{"compound": "NaBeSb", "space_group": "P63/mmc", "system": "Se substituting for Sb, 1 in 8", "method": "WC", "computed largest energy gap near the Fermi level [eV]": 0.802, "computed energy gap between occupied and unoccupied states [eV]": 0.000}
{"compound": "trigonal Ba3SrSi8", "space_group": "P-3m1", "method": "r2SCAN", "stiffness matrix element C33 [GPa]": 84.81, "stiffness matrix element C44 [GPa]": 49.99, "energy of mixing ΔE_mix (reference states: BaSi2 and SrSi2, both in space group P-3m1) [meV atom⁻¹]": 4.040, "isotropic Poisson ratio (VRH)": 0.206, "vL (polycrystal) [km/s]": 5.301, "polycrystalline transverse sound velocity [km/s]": 3.227}
{"compound": "orthorhombic MnPd4Zn3", "space_group": "Pmmm", "method": "HSE06", "atomic volume [A^3/atom]": 15}
{"compound": "monoclinic Y2PdGe", "space_group": "P21/m", "method": "HSE06", "remark": "doubtful: it includes the strain energy of another functional's geometry", "E_form [eV per atom]": -1.1}
{"compound": "monoclinic Mo3S2Se4", "space_group": "Cm", "system": "2D slab, 1 layer", "method": "r2SCAN+D3(BJ)", "electron band mass [m₀]": 0.50}
{"compound": "rhombohedral YSc2Pd4Zn", "space_group": "R-3m", "method": "HSE06", "computed band-gap energy [eV]": 0.0}
{"compound": "tetragonal SrAgGe3", "space_group": "I4mm", "method": "r2SCAN", "E_form [eV per atom]": -0.3}
{"compound": "Zn12Si5GeO24", "space_group": "P1", "method": "HSE06", "remark": "doubtful: it includes the strain energy of another functional's geometry", "energy of mixing ΔE_mix (reference states: Zn2SiO4 and Zn2GeO4, both in space group R-3) [meV atom⁻¹]": 1.465}
{"compound": "tetragonal Zr2RhPt3Si4", "space_group": "P-4m2", "system": "substitutional hafnium impurity at the zirconium site, 1 in 8", "method": "r2SCAN+SOC", "remark": "doubtful: it includes the strain energy of another functional's geometry", "substitution energy [eV]": 0.4}
{"compound": "Nb3W2Mo4", "space_group": "P-3m1", "method": "PBEsol", "minimum optical phonon frequency ω_min at the Γ point (imaginary modes negative) [1/cm]": 118.7}
{"compound": "cubic TaMn2Al", "space_group": "Fm-3m", "method": "r2SCAN", "electronic density of states near the Fermi level (within about 0.4 eV) [states/eV per atom]": 0.609, "near-EF spin polarization [%]": 5.34, "maximum atom-resolved spin moment [μB]": 2.906}
{"compound": "CaZn2Al2", "space_group": "Cmme", "system": "Ge substituting for Al (5-fold site), 1 in 12", "method": "HSE06", "substitution energy [eV]": -0.6}
{"compound": "Bi2Si3O9", "space_group": "P63/m", "system": "Co substituting for Bi, 1 in 4", "method": "SCAN+rVV10", "remark": "doubtful: it includes the strain energy of another functional's geometry", "substitution energy [eV]": 2.1}
{"compound": "tetragonal Pd2InAl(110) surface", "space_group": "P4/mmm", "system": "17.3 Å film", "method": "r2SCAN", "workfunction [eV]": 4.6}
{"compound": "monoclinic Ca3PdNi(010) surface", "space_group": "P21/m", "system": "8.3 Å film", "method": "r2SCAN", "surface formation energy [J/m^2]": 0.8}
{"compound": "YCu2Sb2S2O4", "space_group": "I4/mmm", "system": "Br substituting for S, 1 in 8", "method": "r2SCAN+SOC", "electronic density of states near the Fermi level (within about 0.4 eV) [states/eV per atom]": 0.236}
{"compound": "tetragonal Ti2Co3Ni4Al5", "space_group": "P4mm", "system": "substitutional iridium impurity at the cobalt site (site 2 of 3), 8.33% Ir", "method": "TASK", "electronic density of states near the Fermi level (within about 0.4 eV) [states/eV per atom]": 0.588}
{"compound": "tetragonal ScIrAu2", "space_group": "P4/mmm", "system": "neutral interstitial hydrogen, 32-atom cell, from the pure elements", "method": "HSE06", "remark": "doubtful: it includes the strain energy of another functional's geometry", "formation energy [eV]": 0.8}
{"compound": "monoclinic WTlOBr4", "space_group": "C2/m", "method": "rev-vdW-DF2", "remark": "doubtful: it relaxed to a cell whose proportions differ from the given one's by over 8%", "atomic volume [A^3/atom]": 26}
{"compound": "cubic MgAuIn", "space_group": "F-43m", "method": "TASK", "electronic density of states near the Fermi level (within about 0.2 eV) [states/eV per atom]": 0.355, "average vF [10⁵ m/s]": 11.75}
{"compound": "MgCd2STe2", "space_group": "Cm", "system": "(010) surface, 4.4 Å film", "method": "PBEsol+D3(BJ)", "remark": "doubtful: it includes the strain energy of another functional's geometry", "surface formation energy [J/m^2]": 0.5}
{"compound": "trigonal Cs2LiCrI6", "space_group": "P-3m1", "method": "PBEsol", "maximum atom-resolved spin moment [μB]": 3.029}
{"compound": "delafossite PdCoO2", "space_group": "R-3m", "system": "Si substituting for O, 1 in 14", "method": "r2SCAN", "lattice constant a [Å]": 2.833, "unit cell dimension c [Å]": 18.31, "mean dopant-site bond length (CN = 4) [Å]": 2.135, "volumetric strain based on volume per atom [%]": 3.676}
{"compound": "monoclinic Mg2HgZnSe2S2", "space_group": "C2", "method": "PBEsol", "electron band mass [m₀]": 0.15}
{"compound": "orthorhombic NpAu2Ge2", "space_group": "Fmmm", "method": "r2SCAN-L", "remark": "not the ground state", "electronic density of states near the Fermi level (within about 0.4 eV) [states/eV per atom]": 0.404, "near-EF spin polarization [%]": 35.91, "maximum atom-resolved spin moment [μB]": 3.889}
{"compound": "rhombohedral Mg2In3GaO8", "space_group": "R-3m", "system": "neutral gallium-on-indium antisite, 56-atom cell", "method": "r2SCAN", "mean outward relaxation of the nearest neighbours around the defect [Å]": -0.138, "displacement d_max of the most displaced host atom [Å]": 0.154}
{"compound": "tetragonal PdIn6", "space_group": "P4/mmm", "method": "r2SCAN", "lattice constant a [Å]": 4.532, "unit cell dimension c [Å]": 8.362}
{"compound": "monoclinic Ta2CSeS", "space_group": "P2/m", "method": "r2SCAN", "remark": "doubtful: it includes the strain energy of another functional's geometry", "energy of mixing ΔE_mix (reference states: Ta2CS2 and Ta2CSe2, both in space group R-3m) [meV atom⁻¹]": -0.318}
{"compound": "orthorhombic Hf3Co4Si4", "space_group": "Immm", "system": "neutral cobalt-on-hafnium antisite (6-fold site), 33-atom cell, from the pure elements", "method": "LDA", "remark": "doubtful: it includes the strain energy of another functional's geometry", "formation energy [eV]": 3.4}
{"compound": "Zr4NbZn3", "space_group": "P4/mmm", "system": "Cr substituting for Nb, 1 in 4", "method": "MACE-MPA-0 (machine-learned potential)", "substitution energy [eV]": 0.3}
{"compound": "triclinic K3RbAl4As4O2", "space_group": "P1", "method": "r2SCAN", "electron band mass [m₀]": 0.34}
{"compound": "cubic lithium hexahydridoplatinate(IV)", "space_group": "Fm-3m", "system": "(111) facet, 3.8 Å film", "method": "HSE06", "E_vac − E_CBM [eV]": 2.1}